Simulation summary

alumina (R3m, #160), at 7.5 GPa by RPBE (remark: doubtful: it includes the strain energy of another functional's geometry) → relative enthalpy ΔH vs. the C2/m polymorph 51.81 meV atom⁻¹
indium monosulfide (F-43m, #216), at 1.5 GPa by r²SCAN+rVV10 (remark: doubtful: it includes the strain energy of another functional's geometry) → relative enthalpy ΔH vs. the C2/m polymorph 456.1 meV atom⁻¹